Simulation summary

| crystal | space group | system | method | remark | result |
|---|---|---|---|---|---|
| BiAlCa2O6 | P2_1/c, No. 14 | Sn_Bi, 1 in 4 | DFT (LDA) | - | total spin magnetic moment of the cell 0.990 μ_B; highest spin moment of any atom 0.134 μ_B |
| magnesium dititanate | C2/c, No. 15 | Sc_Ti, 1 in 12 | DFT (r2SCAN) | - | total spin magnetic moment of the cell 1 μ_B; highest spin moment of any atom 0.442 μ_B |
| Gd7O12 | R-3 | S substituting for O (3-fold site), 1 in 24 | N12 | - | total spin magnetic moment of the cell 98 μ_B; highest spin moment of any atom 6.741 μ_B |
| strontium metasilicate | Pna2_1, No. 33 | Sb_Si, 1 in 8 | DFT (PBEsol) | - | total spin magnetic moment of the cell 1 μ_B; highest spin moment of any atom 0.255 μ_B |
| Mo4WS4Se6 | - | Br_Se (site 1 of 6) in a sheet, 1 in 12 | HISS | doubtful | total spin magnetic moment of the cell 1 μ_B; highest spin moment of any atom 0.466 μ_B |
| Ga6In2Se7S | P3m1, No. 156 | As_Se (site 3 of 7), 1 in 21 | DD-PBE0 | doubtful | total spin magnetic moment of the cell 1 μ_B |
| PbSe2 | I4/mcm | V substituting for Pb, 6.25% V | DFT (LDA) | doubtful: the moment doesn't fit the electron count, so bands are partly filled on this k-mesh | total spin magnetic moment of the cell 2 μ_B; highest spin moment of any atom 1.869 μ_B |
| orthorhombic beryllium silicon nitride | Pna2_1, No. 33 | Co_Be, 1 in 8 | vdW-DF2 | - | total spin magnetic moment of the cell 3.001 μ_B; highest spin moment of any atom 2.304 μ_B |
| Sn4GeSSe9 | P1, No. 1 | neutral S_i, 30-atom cell | vdW-DF-C09 | doubtful | total spin magnetic moment of the cell 0.312 μ_B; highest spin moment of any atom 0.097 μ_B |
| In7P3As4 | R3m, No. 160 | neutral V_In (site 4 of 7), 42-atom cell | r2SCAN+D3(BJ) | doubtful: the moment doesn't fit the electron count, so bands are partly filled on this k-mesh | total spin magnetic moment of the cell 1.868 μ_B; highest spin moment of any atom 0.415 μ_B |
| Rh2O3(II)-type alumina | - | Ge_Al, 1 in 16 | DFT (r2SCAN) | doubtful: the cell isn't fully relaxed | total spin magnetic moment of the cell 1 μ_B; highest spin moment of any atom 0.248 μ_B |
| HgScRbF6 | P312, No. 149 | O_F, 16.7% O | r2SCAN+rVV10 | - | total spin magnetic moment of the cell 1 μ_B; highest spin moment of any atom 0.881 μ_B |
| 15R-SiC | R3m | Au substituting for Si (site 2 of 5), 1 in 20 | DFT (LDA) | doubtful: the moment doesn't fit the electron count, so bands are partly filled on this k-mesh | total spin magnetic moment of the cell 0.871 μ_B; highest spin moment of any atom 0.175 μ_B |
| SrTa2O6 | Pnma | Br substituting for O (site 2 of 4), 1 in 24 | DFT (PBEsol) | doubtful: the moment doesn't fit the electron count, so bands are partly filled on this k-mesh | total spin magnetic moment of the cell 0.664 μ_B; highest spin moment of any atom 0.096 μ_B |
| SrCa2N2 | P-3m1 | Si substituting for N, 1 in 12 | DFT (PBEsol) | - | total spin magnetic moment of the cell 1 μ_B; highest spin moment of any atom 0.385 μ_B |
| silver phosphate | P-1, No. 2 | Co_Ag (4-fold site), 1 in 12 | N12 | doubtful: the moment doesn't fit the electron count, so bands are partly filled on this k-mesh | total spin magnetic moment of the cell 2.348 μ_B; highest spin moment of any atom 2.161 μ_B |